## CaCuBi [P-62m], (10-10) surface, 6.2 Å film
r2SCAN results
remark: doubtful
density of states within about 0.2 eV of the Fermi energy: 0.038 states/eV per atom

## BaCo6As4 [I4/mmm]
r²SCAN+SOC results
density of states within about 0.4 eV of the Fermi energy: 0.615 states/eV per atom

## Ba2Ir3O9 [I23], Fe substituting for Ir, 1 in 6
r2SCAN results
substitution energy: -1.40 eV

## La2Ni3CuAs4 [P-4m2, tetragonal], Li atom occupying a Cu lattice site, 1/4 substitution
r2SCAN results
density of states within about 0.4 eV of the Fermi energy: 0.376 states/eV per atom